First-principles data

1. F-loss channel forming OsF4⁻ in DEA to gaseous OsF5: CCSD(T)//ωB97X-D3(BJ) (remark: not checked against measurements) thermochemical threshold at 0 K -1.04 eV
2. the gas-phase dissociative ionization e⁻ + In(SiMe3)Cl2 → In(SiMe3)Cl⁺ (rearranged) + Cl + 2 e⁻: CCSD(T)//ωB97X-D3(BJ) (remark: not checked against measurements) thermochemical threshold at 0 K 8.86 eV
3. gas-phase dissociative ionization e⁻ + Hf(SiCl3)(NMe2)3 → Hf(NMe2)3 + SiCl3⁺ + 2 e⁻: r2SCAN-D4//ωB97X-D3(BJ) (remark: not checked against measurements) thermochemical threshold at 0 K 11.31 eV
4. the gas-phase ion-pair formation e⁻ + Al(OH)(Me-amd)2 → Al(Me-amd)2⁺ + OH⁻ + e⁻, Me-amd: N,N'-dimethylacetamidinato: r2SCAN-D4//ωB97X-D3(BJ) (remark: not checked against measurements) thermochemical threshold at 0 K 7.58 eV
5. the gas-phase dissociative ionization e⁻ + BCl2(NiPr2) → BCl(NiPr2)⁺ + Cl + 2 e⁻: r2SCAN-D4//ωB97X-D3(BJ) (remark: not checked against measurements) thermochemical threshold at 0 K 10.88 eV
6. gas-phase dissociative electron attachment e⁻ + PH(NEtMe)2 → PH(NEtMe)⁻ + NEtMe: r2SCAN-D4//ωB97X-D3(BJ) (remark: not checked against measurements) thermochemical threshold at 0 K 1.85 eV
7. gas-phase ion-pair formation e⁻ + La(vinyl)3 → La(vinyl)2⁺ + C2H3⁻ + e⁻: PBE0-D3(BJ)//ωB97X-D3(BJ) (remark: not checked against measurements) thermochemical threshold at 0 K 7.47 eV
8. gas-phase dissociative ionization e⁻ + Se(NHMe)(NEtMe) → Se(NHMe) + NEtMe⁺ (rearranged) + 2 e⁻: ωB97M-V//ωB97X-D3(BJ) (remark: not checked against measurements) thermochemical threshold at 0 K 7.01 eV
9. gas-phase ion-pair formation e⁻ + LaCl2(OtBu) → LaCl(OtBu)⁺ + Cl⁻ + e⁻: r2SCAN-D4//ωB97X-D3(BJ) (remark: not checked against measurements) thermochemical threshold at 0 K 6.87 eV
10. the gas-phase dissociative electron attachment e⁻ + TiH(vinyl)3 → Ti(vinyl)3⁻ (rearranged) + H: ωB97M-V//ωB97X-D3(BJ) (remark: not checked against measurements; unsure, as CCSD(T) disagrees; a ground state's spin is unsure) thermochemical threshold at 0 K 1.75 eV
11. the gas-phase dissociative ionization e⁻ + WF5(SMe) → WF5 + SMe⁺ (rearranged) + 2 e⁻: PBE0-D3(BJ)//ωB97X-D3(BJ) (remark: not checked against measurements) thermochemical threshold at 0 K 10.34 eV
12. gas-phase dissociative ionization e⁻ + GaF3(SMe2) → GaF2(SMe2)⁺ + F + 2 e⁻: CCSD(T)//ωB97X-D3(BJ) (remark: not checked against measurements) thermochemical threshold at 0 K 12.47 eV
13. gas-phase dissociative electron attachment e⁻ + BMe2(NC4H8) → BMe2 + NC4H8⁻, ligand: pyrrolidino: PBE0-D3(BJ)//ωB97X-D3(BJ) (remark: not checked against measurements) thermochemical threshold at 0 K 4.69 eV
14. the gas-phase ion-pair formation e⁻ + MnCp(CO)(PF3) → Mn(CO)(PF3)⁺ + Cp⁻ + e⁻: PBE0-D3(BJ)//ωB97X-D3(BJ) (remark: not checked against measurements; a ground state's spin is unsure) thermochemical threshold at 0 K 8.30 eV
15. the gas-phase dissociative ionization e⁻ + MgCp(vinyl) → MgCp⁺ + C2H3 + 2 e⁻: CCSD(T)//ωB97X-D3(BJ) (remark: not checked against measurements) thermochemical threshold at 0 K 9.70 eV
16. gas-phase dissociative ionization e⁻ + Ni(vtms)(CO)3 → Ni(vtms)(CO)2⁺ + CO + 2 e⁻, vtms: vinyltrimethylsilane: PBE0-D3(BJ)//ωB97X-D3(BJ) (remark: not checked against measurements; the double hybrid and the other functionals disagree) thermochemical threshold at 0 K 7.99 eV
17. the gas-phase dissociative ionization e⁻ + Ti(NH2)2(NMe2) → Ti(NH2)2 + NMe2⁺ (rearranged) + 2 e⁻: CCSD(T)//ωB97X-D3(BJ) (remark: not checked against measurements) thermochemical threshold at 0 K 9.59 eV
18. gas-phase dissociative electron attachment e⁻ + SnH(NMe2)2 → SnH(NMe2) + NMe2⁻: CCSD(T)//ωB97X-D3(BJ) (remark: not checked against measurements) thermochemical threshold at 0 K 0.49 eV
19. gas-phase dissociative electron attachment e⁻ + RuH(hfac)(CO)2 → RuH(hfac)(CO)⁻ + CO, hfac: hexafluoroacetylacetonato: PBE0-D3(BJ)//ωB97X-D3(BJ) (remark: not checked against measurements) thermochemical threshold at 0 K 0.00 eV
20. the gas-phase dissociative ionization e⁻ + Nb(SiMe3)F4 → NbF4 + SiMe3⁺ + 2 e⁻: ωB97M-V//ωB97X-D3(BJ) (remark: not checked against measurements) thermochemical threshold at 0 K 8.09 eV
21. gas-phase dissociative electron attachment e⁻ + Ru(allyl)Cl(CO) → Ru(allyl)(CO)⁻ + Cl: CCSD(T)//ωB97X-D3(BJ) (remark: not checked against measurements; some of this molecule's thresholds have a large triples correction; a ground state's spin is unsure) thermochemical threshold at 0 K 2.85 eV
22. the gas-phase dissociative electron attachment e⁻ + GeMe3(iPr) → GeMe2(iPr) + CH3⁻: CCSD(T)//ωB97X-D3(BJ) (remark: not checked against measurements) thermochemical threshold at 0 K 3.42 eV
23. gas-phase dissociative electron attachment e⁻ + In(OH)(Me-amd)2 → In(OH)(Me-amd)⁻ + Me-amd, Me-amd: N,N'-dimethylacetamidinato: PBE0-D3(BJ)//ωB97X-D3(BJ) (remark: not checked against measurements) thermochemical threshold at 0 K 1.46 eV
24. gas-phase dissociative electron attachment e⁻ + YH(OiPr)2 → Y(OiPr)2 + H⁻: PBE0-D3(BJ)//ωB97X-D3(BJ) (remark: not checked against measurements) thermochemical threshold at 0 K 2.15 eV
25. gas-phase dissociative electron attachment e⁻ + c-C4H3F5 → C4H2F5⁻ (SMILES FC1[CH]C(F)(F)C1(F)F) + H, parent molecule: 1,1,2,2,3-pentafluorocyclobutane: CCSD(T)//ωB97X-D3(BJ) (remark: not checked against measurements) thermochemical threshold at 0 K 1.75 eV
26. dissociative attachment of a free electron to gas-phase Sc(iPr)Cl2, producing ScCl2 and the 2-propyl anion: PBE0-D3(BJ)//ωB97X-D3(BJ) (remark: not checked against measurements) thermochemical threshold at 0 K 3.11 eV
27. gas-phase dissociative ionization e⁻ + Ti(OMe)3(OSiMe3) → Ti(OMe)2(OSiMe3) + OCH3⁺ (rearranged) + 2 e⁻: ωB97M-V//ωB97X-D3(BJ) (remark: not checked against measurements) thermochemical threshold at 0 K 11.06 eV
28. gas-phase dissociative electron attachment e⁻ + WF6(thf) → WF5(thf)⁻ + F, thf: tetrahydrofuran: PBE0-D3(BJ)//ωB97X-D3(BJ) (remark: not checked against measurements) thermochemical threshold at 0 K 2.27 eV
29. the gas-phase dissociative ionization e⁻ + LaCp2H → LaCp2 + H⁺ + 2 e⁻: B2GP-PLYP-D3(BJ)//ωB97X-D3(BJ) (remark: not checked against measurements) thermochemical threshold at 0 K 16.40 eV
30. GeF(N(SiMe3)2) + e⁻ → GeF + [N(SiMe3)2]⁺ (rearranged) + 2 e⁻, gas phase, hmds: bis(trimethylsilyl)amido: PBE0-D3(BJ)//ωB97X-D3(BJ) (remark: not checked against measurements) thermochemical threshold at 0 K 9.56 eV
31. the gas-phase dissociative electron attachment e⁻ + SbH2(OSiMe3) → SbH(OSiMe3) + H⁻: PBE0-D3(BJ)//ωB97X-D3(BJ) (remark: not checked against measurements) thermochemical threshold at 0 K 2.03 eV
32. gas-phase dissociative electron attachment e⁻ + Ir(iPr-amd)(C2H4) → Ir(C2H4)⁻ + iPr-amd, iPr-amd: N,N'-diisopropylacetamidinato: ωB97M-V//ωB97X-D3(BJ) (remark: not checked against measurements; a ground state's spin is unsure; spin-contaminated) thermochemical threshold at 0 K 3.25 eV